Calculated properties

- TiCo5(100) surface (Cmmm, no. 65), film 5.2 angstroms in thickness: r²SCAN (remark: doubtful) density of states within about 0.2 eV of the Fermi level 0.822 states/eV per atom, spin polarisation near the Fermi level -37.83 %, largest spin moment on one atom 1.961 μB
- VPtGa (I4mm, no. 107), neutral platinum vacancy, 27-atom cell, chemical potentials of the pure elements: HSE (remark: doubtful: it includes the strain energy of another functional's geometry) formation energy 2.23 eV
- delafossite YCuO2 (R-3m, no. 166), molybdenum dopant on a copper site, 1 out of 13: HSE06+SOC calculated widest gap near the Fermi level 2.047 eV, calculated gap between filled and empty levels 2.047 eV, net spin moment of the cell 4.983 μB, largest spin moment on one atom 3.505 μB, largest orbital moment on one atom, in size 0.012 μB [observed: undoped YCuO2 (phase not stated): optical gap = 3.5 eV]
- Zr5In (Cmmm), (010) surface, 6.8 Å film: HISS calculated band gap 0.00 eV
- PaP2 (P4/nmm, no. 129), yttrium dopant on a protactinium site, 1 out of 8: r²SCAN substitution energy -0.16 eV
- Pd4Ag3(101) surface (I4/mmm, no. 139), film 8.3 angstroms in thickness: SG4 work function 4.51 eV
- Fe4PdPtB4 (P4/m, no. 83): HSE volume 10.2 Å³/atom
- Ba2CdZnO2S2 (P3m1): GGA-PBEsol bulk modulus 59 GPa
- Al6P5Sb (C2, no. 5): HSE volume 21.8 Å³/atom
- Pb2SnS2Se (P-3m1), (11-20) surface, 8.4 Å film: r²SCAN calculated smallest direct gap 1.431 eV
- TiNi4Al5 (P4/mmm, no. 123), cobalt dopant on a nickel site (site 2 of 2), 1 out of 16: r²SCAN density of states within about 0.4 eV of the Fermi level 0.511 states/eV per atom
- Au2AgIn2(100) surface (Pmmn, no. 59), film 9.2 angstroms in thickness: WC (remark: doubtful: it includes the strain energy of another functional's geometry) surface energy 0.93 J/m2
- CsLaIn2Br6 (R3), neutral Cs interstitial, 30-atom cell, from the pure elements: MS1 (remark: doubtful: it includes the strain energy of another functional's geometry) formation energy -0.30 eV
- PuOF (P4/nmm, no. 129): LDA+U (remark: doubtful) density of states within about 0.4 eV of the Fermi level 0.001 states/eV per atom
- Pd3Ni3GeSi2 (P31m, no. 157), antimony dopant on a silicon site, 1 out of 6: vdW-DF density of states within about 0.4 eV of the Fermi level 0.254 states/eV per atom
- Cs2SrSn2S4(110) surface (C2/m, no. 12), film 7.9 angstroms in thickness: HSE mean distance to the nearest neighbour 2.712 Å, distance between the film's outermost nuclei 7.097 Å, shortest distance between two atoms 2.417 Å